Simulation summary

r2SCAN run on ZrO2 in the polar orthorhombic Pca2_1 structure with N substituted on 1.56% and H on 1.56% of the anion sites, mechanically free Zr32O62NH cell, single-domain switching, spacer layers turning polar and polar layers nonpolar (remark: not checked against measurements) finished: switching barrier E_b = 46.7 meV per formula unit, energy difference between the reversed and initial states at fixed dopant positions = 17.5 meV per formula unit, spontaneous polarization P_s (half the switched charge along c) = 51.1 μC/cm²
r2SCAN+rVV10 run on Hf-substituted wurtzite AlN (cation-site fraction 6.25%) with compensating cation vacancies (cation-site fraction 2.08%), uniform switching path through layered-hexagonal, (0001) film, ε_biax = +2%, one quasirandom Al44Hf3N48 cell (remark: not checked against measurements) finished: switching barrier E_b = 222.8 meV per formula unit, energy difference between the reversed and initial states at fixed dopant positions = 1.6 meV per formula unit, spontaneous polarization P_s (half the switched charge along c) = 118.4 μC/cm²
PBEsol run on GaN (wurtzite), Mg content 6.25% and W content 2.08% of cation sites, unstressed, one Ga44Mg3WN48 SQS, +P to −P along the lowest unconstrained path located, 48 f.u. switched (remark: not checked against measurements) finished: switching barrier E_b = 100.4 meV per formula unit
PBEsol run on polar orthorhombic (Pca21) HfO2 with N on 3.12% of the anion sites and compensating vacancies on 1.56% of the O sites, (111) film at 0% biaxial strain, Hf32O61N2 cell, uniform polarization reversal with the polar and spacer layers swapping roles (remark: not checked against measurements; another path to the same state is lower) finished: switching barrier E_b = 104.6 meV per formula unit
r2SCAN+rVV10 run on HfO2 (polar orthorhombic, No. 29) doped with Al and V on 3.12% and 3.12% of the cation sites respectively, zero stress, single Hf30AlVO64 SQS, homogeneous polarization switching via Pbcm, O ions crossing the cation planes (remark: not checked against measurements) finished: switching barrier E_b = 154.7 meV per formula unit, energy difference between the reversed and initial states at fixed dopant positions = -2.9 meV per formula unit, spontaneous polarization P_s (half the switched charge along c) = 74.8 μC/cm²
PBEsol run on Hf0.5Zr0.5O2 (polar orthorhombic, No. 29) doped with Ca and Ta on 6.25% and 12.5% of the cation sites respectively, no applied stress, one quasirandom Hf13Zr13Ta4Ca2O64 supercell, single-domain homogeneous reversal by way of the T phase (P4_2/nmc) (remark: not checked against measurements; the tetragonal structure is distorted) finished: switching barrier E_b = 51.1 meV per formula unit, energy difference between the reversed and initial states at fixed dopant positions = -13.3 meV per formula unit, spontaneous polarization P_s (half the switched charge along c) = 53.5 μC/cm²
PBEsol run on polar orthorhombic HfO2 (S.G. 29, Pca21), 3.12% O site vacancies, uncompensated, biaxially strained (0%) (111) film, Hf32O62 cell, single-domain reversal with O anions crossing the cation planes, through the Pbcm structure (remark: not checked against measurements) finished: switching barrier E_b = 153.1 meV per formula unit, energy difference between the reversed and initial states at fixed dopant positions = 0.0 meV per formula unit, spontaneous polarization P_s (half the switched charge along c) = 66.4 μC/cm²
PBEsol run on Si-substituted wurtzite Zn0.67Mg0.33O (cation-site fraction 2.08%) with compensating cation vacancies (cation-site fraction 2.08%), zero stress, one Zn30Mg16SiO48 SQS supercell, coherent switching path through the planar layered-hexagonal structure (remark: not checked against measurements) finished: switching barrier E_b = 50.4 meV per formula unit, energy difference between the reversed and initial states at fixed dopant positions = 1.2 meV per formula unit, spontaneous polarization P_s (half the switched charge along c) = 82.0 μC/cm²
LDA run on polar orthorhombic Hf0.5Zr0.5O2 (space group 29) with cation-site Zn at 3.12% and compensating O vacancies on 1.56% of the O sublattice, film orientation (111), 0% biaxial strain, single quasi-random Zr16Hf15ZnO63 supercell, lowest unconstrained path located for switching 32 formula units (remark: not checked against measurements) finished: switching barrier E_b = 33.5 meV per formula unit
r2SCAN+rVV10 run on polar orthorhombic (Pca21) ZrO2 with uncompensated vacancies on 1.56% of the O sites, (111) film at +2% biaxial strain, Zr32O63 cell, uniform polarization reversal with the polar and spacer layers swapping roles (remark: not checked against measurements) finished: switching barrier E_b = 29.7 meV per formula unit, energy difference between the reversed and initial states at fixed dopant positions = 8.4 meV per formula unit, spontaneous polarization P_s (half the switched charge along c) = 48.2 μC/cm², OOP spontaneous polarization = 27.5 μC/cm²
PBEsol run on polar orthorhombic (Pca21) HfO2 with Ca on 6.25% of the cation sites and compensating vacancies on 3.12% of the O sites, (001) film at +2% biaxial strain, one quasi-random Hf30Ca2O62 cell, lowest unconstrained path found for polarization reversal in 32 formula units (remark: not checked against measurements; the path passes a structure below both polar states; its saddle is one of uniform reversal) finished: switching barrier E_b = 31.2 meV per formula unit
r2SCAN run on polar orthorhombic Hf0.5Zr0.5O2 (space group 29) with cation-site Mg at 6.25% and compensating O vacancies on 3.12% of the O sublattice, (111) film, -2% biaxial strain, Hf15Zr15Mg2O62 SQS cell, homogeneous polarization switching via Pbcm with O crossing the cation planes (remark: not checked against measurements) finished: switching barrier E_b = 152.7 meV per formula unit, energy difference between the reversed and initial states at fixed dopant positions = 10.5 meV per formula unit, spontaneous polarization P_s (half the switched charge along c) = 70.0 μC/cm²
r2SCAN+rVV10 run on polar orthorhombic ZrO2 (space group 29) with cation-site Y at 12.5% and compensating O vacancies on 3.12% of the O sublattice, film orientation (001), +2% biaxial strain, single quasi-random Zr28Y4O62 supercell, lowest unconstrained path located for switching 32 formula units (remark: not checked against measurements; a more distorted form of the stress-free polar phase is lower) finished: switching barrier E_b = 15.4 meV per formula unit
HSE06 on r2SCAN+rVV10 geometries run on polar orthorhombic (Pca21) HfO2 with Gd on 6.25% of the cation sites and compensating vacancies on 1.56% of the O sites, (001) film at +2% biaxial strain, one quasi-random Hf30Gd2O63 cell, uniform polarization reversal with the polar and spacer layers swapping roles (remark: not checked against measurements; the path passes a structure below both polar states; probably an upper bound; may be too low, as this method's own top may lie elsewhere) finished: switching barrier E_b = 8.9 meV per formula unit
PBEsol run on polar orthorhombic Hf0.5Zr0.5O2 (S.G. 29, Pca21), 1.56% O site vacancies, uncompensated, film orientation (111), 0% biaxial strain, single quasi-random Hf16Zr16O63 supercell, lowest unconstrained path located for switching 32 formula units (remark: not checked against measurements; a path that begins at a vacancy wasn't tried) finished: switching barrier E_b = 56.5 meV per formula unit
HSE06 on r2SCAN+rVV10 geometries run on polar orthorhombic (Pca21) ZrO2 with C on 3.12% of the anion sites and compensating vacancies on 3.12% of the O sites, stress-free, Zr32C2O60 cell, uniform polarization reversal with the polar and spacer layers swapping roles (remark: not checked against measurements) finished: switching barrier E_b = 44.7 meV per formula unit
r2SCAN run on polar orthorhombic (Pca21) ZrO2 with Ce on 12.5% of the cation sites, (111) film at -2% biaxial strain, one quasi-random Zr28Ce4O64 cell, uniform polarization reversal through the tetragonal structure (remark: not checked against measurements) finished: switching barrier E_b = 21.7 meV per formula unit, energy difference between the reversed and initial states at fixed dopant positions = 9.8 meV per formula unit, spontaneous polarization P_s (half the switched charge along c) = 48.7 μC/cm²
r2SCAN run on GaN (wurtzite), Ca content 33.3% and Nb content 16.7% of cation sites, unstressed, one Ga24Ca16Nb8N48 SQS, +P to −P along the lowest unconstrained path located, 48 f.u. switched (remark: not checked against measurements) finished: switching barrier E_b = 30.4 meV per formula unit
LDA run on polar orthorhombic HfO2 (space group 29) with cation-site Ho at 12.5% and compensating O vacancies on 3.12% of the O sublattice, unstressed, one Hf28Ho4O62 SQS, +P to −P along the lowest unconstrained path located, 32 f.u. switched (remark: not checked against measurements; its saddle is one of uniform reversal) finished: switching barrier E_b = 31.7 meV per formula unit
r2SCAN+rVV10 run on polar orthorhombic HfO2 (space group 29) with cation-site Sr at 3.12% and compensating O vacancies on 1.56% of the O sublattice, (001)-oriented film at +2% epitaxial strain, biaxial, one Hf31SrO63 special quasirandom structure, uniform switching through the t-phase (remark: not checked against measurements; the tetragonal structure is no minimum here, so the path may pass by others) finished: switching barrier E_b = 60.8 meV per formula unit, energy difference between the reversed and initial states at fixed dopant positions = 23.1 meV per formula unit, spontaneous polarization P_s (half the switched charge along c) = 42.0 μC/cm²
LDA run on polar orthorhombic Hf0.5Zr0.5O2 (space group 29) with cation-site Mg at 3.12% and compensating O vacancies on 1.56% of the O sublattice, (001) film, +3% biaxial strain, Zr16Hf15MgO63 SQS cell, homogeneous polarization switching via Pbcm with O crossing the cation planes (remark: not checked against measurements) finished: switching barrier E_b = 139.0 meV per formula unit, energy difference between the reversed and initial states at fixed dopant positions = 0.4 meV per formula unit, spontaneous polarization P_s (half the switched charge along c) = 68.8 μC/cm²
r2SCAN+rVV10 run on HfO2 (polar orthorhombic, No. 29) doped with La and Ta on 6.25% and 6.25% of the cation sites respectively, (001)-oriented film at -2% epitaxial strain, biaxial, one Hf28La2Ta2O64 special quasirandom structure, uniform switching through the t-phase (remark: not checked against measurements) finished: switching barrier E_b = 66.3 meV per formula unit, energy difference between the reversed and initial states at fixed dopant positions = -6.9 meV per formula unit, spontaneous polarization P_s (half the switched charge along c) = 57.6 μC/cm²
r2SCAN run on polar orthorhombic Hf0.5Zr0.5O2 (space group 29) with cation-site Ba at 3.12% and compensating O vacancies on 1.56% of the O sublattice, film orientation (001), 0% biaxial strain, single quasi-random Zr16Hf15BaO63 supercell, lowest unconstrained path located for switching 32 formula units (remark: not checked against measurements; the path passes a structure below both polar states) finished: switching barrier E_b = 26.0 meV per formula unit
PBEsol run on HfO2 (polar orthorhombic, No. 29) doped with Ca and Nb on 6.25% and 12.5% of the cation sites respectively, no applied stress, one quasirandom Hf26Nb4Ca2O64 supercell, single-domain homogeneous reversal by way of the T phase (P4_2/nmc) (remark: not checked against measurements; the tetragonal structure is distorted) finished: switching barrier E_b = 58.3 meV per formula unit, energy difference between the reversed and initial states at fixed dopant positions = -16.0 meV per formula unit, spontaneous polarization P_s (half the switched charge along c) = 53.1 μC/cm²
PBEsol run on polar orthorhombic (Pca21) Hf0.75Zr0.25O2 with Sr on 3.12% of the cation sites and compensating vacancies on 1.56% of the O sites, stress-free, one quasi-random Hf23Zr8SrO63 cell, uniform polarization reversal through the tetragonal structure (remark: not checked against measurements) finished: switching barrier E_b = 60.8 meV per formula unit, energy difference between the reversed and initial states at fixed dopant positions = 25.6 meV per formula unit, spontaneous polarization P_s (half the switched charge along c) = 49.7 μC/cm²
LDA run on ZrO2 (polar orthorhombic, No. 29) doped with Sr and W on 6.25% and 6.25% of the cation sites respectively, no applied stress, one quasirandom Zr28Sr2W2O64 supercell, single-domain homogeneous reversal by way of the T phase (P4_2/nmc) (remark: not checked against measurements; probably an upper bound) finished: switching barrier E_b = 17.7 meV per formula unit
HSE06 on r2SCAN+rVV10 geometries run on HfO2 (polar orthorhombic, No. 29) doped with Ca and W on 6.25% and 6.25% of the cation sites respectively, unstressed, one Hf28Ca2W2O64 SQS, +P to −P along the lowest unconstrained path located, 32 f.u. switched (remark: not checked against measurements) finished: switching barrier E_b = 26.2 meV per formula unit
r2SCAN run on Sc-substituted wurtzite Zn0.67Mg0.33O (cation-site fraction 8.33%) with compensating cation vacancies (cation-site fraction 4.17%), zero stress, one Zn26Mg16Sc4O48 SQS supercell, coherent switching path through the planar layered-hexagonal structure (remark: not checked against measurements) finished: switching barrier E_b = 20.7 meV per formula unit, energy difference between the reversed and initial states at fixed dopant positions = 14.6 meV per formula unit
HSE06 on r2SCAN+rVV10 geometries run on polar orthorhombic ZrO2 (space group 29) with cation-site Ca at 6.25% and compensating O vacancies on 3.12% of the O sublattice, (111) film, 0% biaxial strain, Zr30Ca2O62 SQS cell, homogeneous polarization switching via Pbcm with O crossing the cation planes (remark: not checked against measurements; the polar phase is strongly distorted) finished: switching barrier E_b = 179.1 meV per formula unit
r2SCAN+rVV10 run on polar orthorhombic (Pca21) HfO2 with Y on 6.25% of the cation sites and compensating vacancies on 1.56% of the O sites, (111) film at +3% biaxial strain, one quasi-random Hf30Y2O63 cell, uniform polarization reversal with oxygen crossing the cation planes, through Pbcm (remark: not checked against measurements) finished: switching barrier E_b = 184.4 meV per formula unit, energy difference between the reversed and initial states at fixed dopant positions = -4.1 meV per formula unit, spontaneous polarization P_s (half the switched charge along c) = 74.5 μC/cm², OOP spontaneous polarization = 41.9 μC/cm²
PBEsol run on polar orthorhombic (Pca21) Hf0.5Zr0.5O2 with Lu on 6.25% of the cation sites and compensating vacancies on 1.56% of the O sites, (111) film at -2% biaxial strain, one quasi-random Hf15Zr15Lu2O63 cell, uniform polarization reversal with the polar and spacer layers swapping roles (remark: not checked against measurements) finished: switching barrier E_b = 44.0 meV per formula unit, energy difference between the reversed and initial states at fixed dopant positions = 18.1 meV per formula unit, spontaneous polarization P_s (half the switched charge along c) = 53.9 μC/cm²
r2SCAN+rVV10 run on wurtzite-type AlN with iron substituted on 4.17% of the cation sites, zero stress, one Al46Fe2N48 SQS supercell, coherent switching path through the planar layered-hexagonal structure (remark: not checked against measurements) finished: switching barrier E_b = 221.5 meV per formula unit, energy difference between the reversed and initial states at fixed dopant positions = 0.0 meV per formula unit, spontaneous polarization P_s (half the switched charge along c) = 134.7 μC/cm²